Simulation summary

formula  symmetry  system  method  remark  electron effective mass m* [m_0]
Al₄InSb₂As₃  I-4m2, tetragonal  -  HSE06  -  0.16
PtTiHfS₆  Cm, monoclinic  -  LDA  doubtful  0.64
CH3GeNO  Pnma  -  rVV10  -  1.12
NbHf₂ScO₈  I-4m2, tetragonal  -  r²SCAN  -  1.15
Sr₂NaKCl₆  R3, rhombohedral  +0.75% [11-20] uniaxial strain  PBEsol+D3(BJ)  -  0.43
InNa₂BS₄  I-4, tetragonal  -  optPBE-vdW  -  0.34
Mg₂SiTe₄  I-42m, tetragonal  -  optPBE-vdW  -  0.70
PbCd4Se5  Imm2  -  mBJ  -  0.59